Q: What does HSE06 hybrid DFT give for the XPS La 3d5/2 signal of cubic LaAlO3?
A: The binding energy relative to the valence band maximum is 827.49 eV.

Q: What does r2SCAN meta-GGA give for the XPS N 1s signal of Y2(CN2)3 in C2/m (reference: TiN, in space group 225)?
A: The binding energy relative to the valence band maximum is 396.60 eV, the core-level binding energy shift is -0.57 eV, the core-level shift in the initial-state approximation is -2.32 eV and the screening contribution to ΔEB is 1.75 eV.